Computed values

r2SCAN gives GaAl2(PO4)3 (space group No. 5) an elastic constant C11 of 67.5 GPa, an elastic constant C12 of 14.6 GPa, an elastic constant C13 of 19.4 GPa, an elastic constant C22 of 67.0 GPa, an elastic constant C23 of 17.7 GPa and an elastic constant C33 of 95.7 GPa.